Task: estimate the vdW-DF2 result for Ca2Pd3Pt3Al4 (Cmmm, No. 65) (remark: doubtful).
Answer: density of states N(E) averaged over approximately E_F ± 0.4 eV 0.314 states/eV per atom

Task: estimate the HISS result for Zr6CoSn2 (P-62m) (remark: doubtful: a missing or small moment may come from starting with too little spin, or none).
Answer: density of states N(E) averaged over approximately E_F ± 0.4 eV 0.681 states/eV per atom

Task: estimate the rev-vdW-DF2 result for the point defect Zr_Ta in TiTaSn4 (I4/mcm, No. 140) (1 out of 4).
Answer: density of states N(E) averaged over approximately E_F ± 0.4 eV 0.740 states/eV per atom

Task: estimate the PBEsol result for a neutral Hf vacancy (site 2 of 2) in Hf4NbC5 (C2/m) (30-atom cell) (remark: doubtful: it relaxed to a cell whose proportions differ from the given one's by over 8%).
Answer: density of states N(E) averaged over approximately E_F ± 0.4 eV 0.252 states/eV per atom

Q: What does LDA give for the point defect Bi_Sn in Ni3Sn (I4/mmm, No. 139) (1 out of 8)?
A: The density of states N(E) averaged over approximately E_F ± 0.4 eV is 0.973 states/eV per atom.

Task: estimate the LAK result for the point defect O_C in 211 MAX phase V2AlC (1 out of 8).
Answer: density of states N(E) averaged over approximately E_F ± 0.4 eV 0.547 states/eV per atom

Task: estimate the r2SCAN result for the neutral point defect Va_Au in TiAu4Zn3 (P4/mmm, No. 123) (32-atom supercell).
Answer: density of states N(E) averaged over approximately E_F ± 0.4 eV 0.484 states/eV per atom

Q: What does HSE06 give for Sr2Zn5Ge3 (Cmm2, No. 35)?
A: The density of states N(E) averaged over approximately E_F ± 0.4 eV is 0.214 states/eV per atom.

Task: estimate the r2SCAN+SOC result for the neutral point defect Al_Ga (4-fold site) in Ba2ZnGa3Al4 (P-4m2, No. 115) (30-atom supercell).
Answer: density of states N(E) averaged over approximately E_F ± 0.4 eV 0.269 states/eV per atom

Task: estimate the optB88-vdW result for Cs2TaBr2Cl2I2 (Fmmm, No. 69) (remark: doubtful: a missing or small moment may come from starting with too little spin, or none).
Answer: density of states N(E) averaged over approximately E_F ± 0.4 eV 0.771 states/eV per atom

Task: estimate the HSE06 result for a neutral Ti interstitial in Sc14HfTi (Amm2) (32-atom cell).
Answer: density of states N(E) averaged over approximately E_F ± 0.4 eV 1.057 states/eV per atom

Task: estimate the SCAN result for the neutral point defect Ga_Al (site 1 of 3) in GaAl5 (P-3m1, No. 164) (24-atom supercell).
Answer: density of states N(E) averaged over approximately E_F ± 0.4 eV 0.391 states/eV per atom

Task: estimate the AM05 result for the neutral point defect Va_O (5-fold site) in Sr6NbO8 (Fm-3m, No. 225) (30-atom supercell).
Answer: density of states N(E) averaged over approximately E_F ± 0.4 eV 0.424 states/eV per atom

Task: estimate the r2SCAN+D3(BJ) result for Sn3Te (P4/mmm, No. 123).
Answer: density of states N(E) averaged over approximately E_F ± 0.4 eV 0.407 states/eV per atom

Q: What does PBEsol give for the neutral point defect Va_Cr in Cr3As (Pm-3n, No. 223) (32-atom supercell)?
A: The density of states N(E) averaged over approximately E_F ± 0.4 eV is 0.840 states/eV per atom, the spin polarization near the Fermi level is -0.19 %, the cell spin magnetic moment is 0.668 μB and the maximum local spin moment is 0.471 μB.

Task: estimate the PBEsol result for CaFeCoC2 (I-4m2, No. 119).
Answer: density of states N(E) averaged over approximately E_F ± 0.4 eV 0.419 states/eV per atom, Voigt–Reuss–Hill shear modulus 84.49 GPa, Hill Young's modulus E_H 211.5 GPa, C11 356.9 GPa, C12 116.9 GPa and C13 57.86 GPa

Task: estimate the r2SCAN result for the neutral point defect Va_Ag (13-fold site) in Pd2Ag7 (P-62m, No. 189) (27-atom supercell) (remark: doubtful).
Answer: density of states N(E) averaged over approximately E_F ± 0.4 eV 0.272 states/eV per atom

Q: What does WC give for S substituting for Se in Sc3SiSe2 (Immm) (10% S)?
A: The density of states N(E) averaged over approximately E_F ± 0.4 eV is 0.352 states/eV per atom.

Task: estimate the r2SCAN result for V substituting for Ti in Nb3TiC2Ge2 (P3m1) (1 in 4).
Answer: density of states N(E) averaged over approximately E_F ± 0.4 eV 0.444 states/eV per atom

Task: estimate the r2SCAN result for the point defect Zn_Mn in φ-Mn3Al10 (1 out of 6).
Answer: density of states N(E) averaged over approximately E_F ± 0.4 eV 0.372 states/eV per atom, spin polarization near the Fermi level -11.06 % and maximum local spin moment 2.210 μB

Task: estimate the r2SCAN+SOC result for a neutral Zn-on-Pd antisite in MgLaPd2Zn (I-4m2) (25-atom cell).
Answer: density of states N(E) averaged over approximately E_F ± 0.4 eV 0.501 states/eV per atom

Task: estimate the PBEsol result for Hf substituting for Zr in Zr6BI12 (R-3) (1 in 12) (remark: doubtful: the average over energy may be far from the value at the Fermi level itself, and can even change the other way).
Answer: density of states N(E) averaged over approximately E_F ± 0.4 eV 0.166 states/eV per atom

Q: What does LDA give for VRh3Ga2 (P4/mmm, No. 123)?
A: The density of states N(E) averaged over approximately E_F ± 0.4 eV is 0.587 states/eV per atom.

Q: What does MS-PBEl give for the point defect W_Pd in δ-Pd2Al3 (P-3m1, No. 164) (1 out of 18)?
A: The density of states N(E) averaged over approximately E_F ± 0.4 eV is 0.322 states/eV per atom.

Task: estimate the HSE12s result for the point defect Pb_Hf in Hf2Si (I4/mcm, No. 140) (1 out of 16).
Answer: density of states N(E) averaged over approximately E_F ± 0.4 eV 0.350 states/eV per atom

Task: estimate the HISS result for IrCuO4 (I41md).
Answer: density of states N(E) averaged over approximately E_F ± 0.4 eV 0.163 states/eV per atom

Q: What does r2SCAN give for the neutral point defect W_Ta (site 1 of 3) in Ta6WC7 (C2/m, No. 12) (56-atom supercell)?
A: The density of states N(E) averaged over approximately E_F ± 0.4 eV is 0.324 states/eV per atom.

Q: What does HSE06 give for LaNiGe (P63/mmc)?
A: The density of states N(E) averaged over approximately E_F ± 0.4 eV is 0.639 states/eV per atom.

Q: What does AM05 give for the point defect Ir_W in W2B (I4/mcm, No. 140) (1 out of 16)?
A: The density of states N(E) averaged over approximately E_F ± 0.4 eV is 0.504 states/eV per atom.

Task: estimate the PBEsol result for V6AlSn (Pm-3, No. 200).
Answer: density of states N(E) averaged over approximately E_F ± 0.4 eV 1.403 states/eV per atom

Task: estimate the SOGGA11 result for Mg5YPt (Cmcm).
Answer: density of states N(E) averaged over approximately E_F ± 0.4 eV 0.484 states/eV per atom

Q: What does mBEEF give for Ir2Cu3Al5 (C2/m, No. 12)?
A: The density of states N(E) averaged over approximately E_F ± 0.4 eV is 0.303 states/eV per atom.